First-principles data

## GaZnMn4C2 in P-6m2, No. 187, neutral gallium vacancy (VGa), 32-atom cell
r2SCAN meta-GGA results
mean radial displacement of the defect's first coordination shell (positive outward): -0.010 Å
largest host-atom relaxation distance: 0.032 Å

## Pt2GeSn in Pmmn, (100) surface, 4.0 Å film
DFT-LDA results
mean density of states in a window of roughly ±0.2 eV centred on EF: 0.567 states/eV per atom

## AlGaHf in P4/nmm, No. 129
r2SCAN meta-GGA results
mean density of states in a window of roughly ±0.4 eV centred on EF: 0.379 states/eV per atom

## (010)-oriented Sn6S2SeTe3 surface in C2/m, No. 12, 19.3 Å film
r2SCAN meta-GGA results
surface formation energy: 0.24 J m⁻²